{"formula": "C26H38N6Ni", "sg": "C2/m", "xc": "r²SCAN+rVV10", "first-neighbor distance r(H–C) [Å]": 1.08, "first-neighbor distance r(N–C) [Å]": 1.17, "first-neighbor distance r(Ni–C) [Å]": 1.83}
{"formula": "orthorhombic Cu5ZnAl", "sg": "Cmcm, no. 63", "xc": "r²SCAN", "intraband plasma frequency [eV]": 6.52, "rms electron group velocity at EF [×10⁵ m/s]": 8.63, "product of electrical resistivity ρ and carrier mean free path λ [×10⁻¹⁶ Ω m²]": 10.3, "min. plasma freq. [eV]": 6.41, "maximum Drude plasma frequency [eV]": 6.61, "best-axis ρλ [×10⁻¹⁶ Ω m²]": 10.0}